Computed values

## MgCd (space group Pmma)
r2SCAN+rVV10 results
plasma frequency along the a axis: 6.64 eV
b-axis plasma frequency: 7.33 eV
c-axis plasma energy ħω_p: 6.08 eV
largest plasma energy ħω_p along any direction: 7.33 eV